Calculated properties

zirconium pentatelluride (space group Cmcm), Br_Te center (next to 4 Te and 2 Zr), 1 out of 30; HSE06+D3(BJ); calculated HOMO-LUMO energy gap ΔEHL 0.000 eV
In4GaAs4Sb (space group Imm2); SevenNet-l3i5 (machine-learned potential); θD from elastic constants 208.2 K
Ta4TiC5 (space group R-3m), Hf substituting for Ta (site 2 of 2), 1 in 16; r²SCAN; near-Fermi-level density of states (DOS, window half-width ≈ 0.4 eV) 0.293 states/eV per atom
MgLa2HfO6 (space group R-3); HISS; calculated direct band gap 7.235 eV; direction-averaged hole mass mh (harmonic mean) 1.032 mₑ
nickel(II) selenide (space group R-3m), two-dimensional crystal, 1-layer; HSE06+D3(BJ); electron work function 5.00 eV
AgCu2Al2 (space group P4/mbm), neutral Al_Ag center, cell size N_atoms = 40; HSE06; near-Fermi-level density of states (DOS, window half-width ≈ 0.4 eV) 0.233 states/eV per atom
Mg7Sn(100) surface (space group I4/mmm), 11.2 Å slab; BEEF-vdW; electron work function 3.95 eV
PdNiIn2Bi(11-20) surface (space group P3m1), 4.5 Å slab; r²SCAN; electron work function 4.28 eV
Zr3C2O (space group C2/m); BEEF-vdW; near-Fermi-level density of states (DOS, window half-width ≈ 0.4 eV) 0.279 states/eV per atom
TiCoCuSn (space group F-43m), Bi_Sn center, 1 out of 8; vdW-DF-cx (remark: doubtful: the moment doesn't fit the electron count, so bands are partly filled on this k-mesh); net spin magnetic moment per cell 0.823 Bohr magnetons; maximum spin magnetic moment on a single atom 0.166 Bohr magnetons
B20 PtAl (space group P213), (001) surface, 7.3 Å film; vdW-DF2; near-Fermi-level density of states (DOS, window half-width ≈ 0.2 eV) 0.345 states/eV per atom
SrPt2ZnGe(100) surface (space group I-4m2), 6.5 Å slab; r²SCAN; mean NN distance 2.632 Å; slab thickness between the outermost nuclei 4.458 Å; minimum nearest-neighbour distance 2.404 Å
Ag2CdGeSe3Te (space group Cm), (010) surface, 4.2 Å film; HISS; ionization energy 6.45 eV
NbMnIrAl(110) surface (space group F-43m), 4.3 Å slab; PET-OMat-S (machine-learned potential); γ_surf 2.03 J/m²
ScTiPd6 (space group P4/mmm); r²SCAN; mean atomic volume 15.3 Å3/atom
TlO3Cl (space group R3m); PBEsol; mean atomic volume 17.1 Å3/atom